First-principles data

We ran rev-vdW-DF2 on Ir(CH$_2$CHCH$_2$)(CO)$_2$(ads) on Ir(211) and found that its nearest-neighbour distance from adsorbate Ir to surface Ir is 2.73 Å, its shortest C-Ir distance (adsorbate C, surface Ir) is 2.02 Å, its C–C bond distance in the adsorbate is 1.48 Å, its longest intra-adsorbate Ir-C bond length is 2.14 Å and its longest intra-adsorbate C-O bond length is 1.18 Å.